Simulation summary

Compound	Symmetry	Case	Theory	Remark	Result
CdZn<sub>6</sub>Se<sub>7</sub>	R3m, No. 160	+1.5% equibiaxial strain in (0001), other strain components zero	r²SCAN	-	m<sub>h</sub>* (harmonic average over directions) 0.428 m_0; energy relative to the unstrained structure 4.692 meV per atom; direction-averaged in-plane stress σ<sub>ip</sub> (positive for tension) 2.060 GPa
HfGe<sub>2</sub>Si<sub>3</sub>N<sub>8</sub>	Cc, No. 9	-	r²SCAN	doubtful	m<sub>h</sub>* (harmonic average over directions) 1.808 m_0